DFT results

Q: What does HSE06-D3(BJ)//r2SCAN+rVV10 give for the reaction SiH3CH3(g) → SiH2CH3* + H* (dissociative adsorption) at the two atoms of one dimer (bare Si and bare Si) on clean Si(001)-2×1, calculated in a cell of four dimers (slab model with a 1.18 nm² lateral cell) (remark: not checked against measurements)?
A: The adsorption energy prior to reaction, negative for binding is -0.73 eV and the energy change on going from the separated reactants to the product is -2.43 eV.

Q: What does HSE06-D3(BJ)//r2SCAN+rVV10 with a CCSD(T) cluster correction give for the reaction O-H* + SiHCl3 → O-SiCl3* + H2 (first ligand exchange) on α-cristobalite SiO2(101) surface with 4.9 single silanol groups/nm² (simulation box cross-sectional area: 1.63 nm2) (remark: not checked against measurements)?
A: The adsorption energy prior to reaction (negative values indicate binding) is -0.50 eV, the reaction energy after byproduct desorption, relative to the separated reactants is -1.37 eV, the E(adsorbed products before desorption) − E(separated reactants) is -1.43 eV and the E_des of the gas-phase product is 0.06 eV.